DFT results

At the r²SCAN+U+rVV10 level, trigonal Cl6 Ir1 Ni1 in P-31c shows a sizes of spin moments (with spin-orbit coupling, Ir) of 0.21 μB and a net spin moment (with spin-orbit coupling) of 1.55 μB per formula unit.

At the DFT-r2SCAN level, cubic Ce1 Ir1 O6 Ra2 in Fm-3m shows a sizes of spin moments (with spin-orbit coupling, Ir) of 0.09 μB and a net spin moment (with spin-orbit coupling) of 0.21 μB per formula unit.

According to DFT-r2SCAN, monoclinic Ca2 Ir1 O6 Sn1 in P2_1/c has a sizes of spin moments (with spin-orbit coupling, Ir) of 0.13 μB.

At the DFT-r2SCAN level, triclinic Ir1 O6 Pb2 Tl2 in P-1 shows a sizes of spin moments (with spin-orbit coupling, Ir) of 0.74 μB and a sizes of spin moments (with spin-orbit coupling, O) of 0.11 μB.

According to r²SCAN+U, Sr2MgPuO6 in P21/c has a sizes of spin moments (with spin-orbit coupling, Pu) of 0.04 μB and a net spin moment (with spin-orbit coupling) of 0.00 μB per formula unit.

According to DFT-r2SCAN, monoclinic Ag1 F5 Ir1 in C2/c has a sizes of spin moments (with spin-orbit coupling, Ir) of 0.27 μB.

According to DFT-r2SCAN, Ba3CdIrO6 in R-3c has a sizes of spin moments (with spin-orbit coupling, Ir) of 0.13 μB and a net spin moment (with spin-orbit coupling) of 0.27 μB per formula unit.

At the DFT-r2SCAN level, monoclinic Br2 F4 Ir1 K2 in C2/m shows a sizes of spin moments (with spin-orbit coupling, Ir) of 0.27 μB and a net spin moment (with spin-orbit coupling) of 0.50 μB per formula unit.

At the DFT-r2SCAN level, trigonal Ir1 O6 Sr1 Te1 in P-31c shows a sizes of spin moments (with spin-orbit coupling, Ir) of 0.36 μB.

According to r²SCAN+rVV10, monoclinic Cl6 H1 Ir1 Rb1 in Pm has a sizes of spin moments (with spin-orbit coupling, Ir) of 0.28 μB.

At the DFT-r2SCAN level, Sr4Ti3IrO12 in P4/m shows a sizes of spin moments (with spin-orbit coupling, Ir) of 0.07 μB.

At the DFT-r2SCAN level, Ti5AuZn4 in Pmmm shows a sizes of spin moments (with spin-orbit coupling, Ti) of 0.76 μB.

At the DFT-r2SCAN level, Ra2AmTaO6 in R-3 shows a sizes of spin moments (with spin-orbit coupling, Am) of 5.17 μB and a net spin moment (with spin-orbit coupling) of 5.82 μB per formula unit.

According to DFT-r2SCAN, monoclinic Ba2 F8 Ir1 in C2/m has a sizes of spin moments (with spin-orbit coupling, Ir) of 0.04 μB.

According to DFT-r2SCAN, tetragonal Ni1 P1 Pt5 in P4/mmm has a sizes of spin moments (with spin-orbit coupling, Ni) of 1.34 μB.

According to r²SCAN+U, tetragonal Co2 Ir1 O6 in P4_2/mnm has a sizes of spin moments (with spin-orbit coupling, Ir) of 0.17 μB.

According to r²SCAN+U+rVV10, Tl2NiI2Cl2 in Fmmm has a sizes of spin moments (with spin-orbit coupling, Ni) of 1.62 μB.

According to DFT-r2SCAN, monoclinic CaIrF6·2H2O in P2_1/c has a sizes of spin moments (with spin-orbit coupling, Ir) of 0.08 μB.

According to r²SCAN+rVV10, monoclinic Cl6 K1 Os1 Tl1 in C2 has a sizes of spin moments (with spin-orbit coupling, Os) of 1.04 μB.

At the DFT-r2SCAN level, tetragonal Cu2 Gd1 Ir1 O8 Sr2 in P4/mmm shows a sizes of spin moments (with spin-orbit coupling, Ir) of 0.13 μB.

According to DFT-r2SCAN, Ra2EuBiO6 in R-3 has a sizes of spin moments (with spin-orbit coupling, Eu) of 5.88 μB.

According to DFT-r2SCAN, double perovskite La2CuIrO6 in P-1 has a sizes of spin moments (with spin-orbit coupling, Ir) of 0.37 μB and a net spin moment (with spin-orbit coupling) of 1.55 μB per formula unit.

At the r²SCAN+rVV10 level, triclinic H6 Ir1 Na2 O6 in P-1 shows a sizes of spin moments (with spin-orbit coupling, Ir) of 0.34 μB.

At the DFT-r2SCAN level, monoclinic Cr1 S6 Ti2 Tl3 in C2/m shows a sizes of spin moments (with spin-orbit coupling, Cr) of 2.65 μB and a sizes of spin moments (with spin-orbit coupling, Ti) of 0.13 μB.